Computed values

| Crystal | Space group | Functional | Remark | Energy relative to the composition-weighted average of Y2Ge3 and Y2Si3 in their Immm forms [meV per atom] |
|---|---|---|---|---|
| monoclinic Y4Si5Ge | C2/m, no. 12 | mBEEF | doubtful: it includes the strain energy of another functional's geometry | -0.916 |
| monoclinic Y4Si3Ge3 | Cm, no. 8 | mBEEF | doubtful: it includes the strain energy of another functional's geometry | -3.525 |